an O vacancy with added N near the interface of amorphous Al2O3 on bixbyite In2O3(001), 1.9 Å into the amorphous Al2O3 from interface 1 / HSE06 hybrid DFT (remark: one site in one model; shallow levels aren't counted) / most stable charge state for EF at the bixbyite In2O3 VBM: 3 e / thermodynamically stable charge state q at EF = Ec of bixbyite In2O3: 0.00 e